First-principles data

formula; symmetry; method; result
Fe6Pt3PdNi2; No. 123; SevenNet-0 (machine-learned potential); "elastic constant C44 72.07 GPa; polycrystalline Poisson's ratio ν (Hill average) 0.375; aggregate compressional wave velocity V_P 4.509 km s⁻¹; S-wave velocity of the polycrystalline material 2.014 km s⁻¹; Debye temperature Θ_D from the average sound velocity 288.3 K"
CuAu-I ordered InGaAs2; P-4m2; SevenNet-l3i5 (machine-learned potential); "elastic constant C44 30.66 GPa; polycrystalline Poisson's ratio ν (Hill average) 0.291; calculated Vickers hardness (empirical relation) 3.890 GPa; aggregate compressional wave velocity V_P 4.097 km s⁻¹; S-wave velocity of the polycrystalline material 2.226 km s⁻¹; Debye temperature Θ_D from the average sound velocity 247.4 K"
Ag2CdSnTe4; No. 121; PBEsol; "elastic constant C44 18.73 GPa; polycrystalline Poisson's ratio ν (Hill average) 0.365; aggregate compressional wave velocity V_P 3.207 km s⁻¹; S-wave velocity of the polycrystalline material 1.477 km s⁻¹; Debye temperature Θ_D from the average sound velocity 154.7 K"
Sc4BSb2; I4/mmm; SevenNet-0 (machine-learned potential); "elastic constant C44 23.44 GPa; polycrystalline Poisson's ratio ν (Hill average) 0.326"